First-principles data

According to r2SCANh, olivine-type CoLiO4P (element: Li) has an avg. E_bind per Li atom of 4.31 eV, an average potential vs. Li metal for complete Li removal of 4.31 V, a ΔV/V_0 on Li insertion (V_0 = volume of the Li-free host) of 5.4 %, a calculated E_g of the Li-free host of 2.38 eV and an average deinsertion voltage V_av (100% of Li removed) of 4.31 V.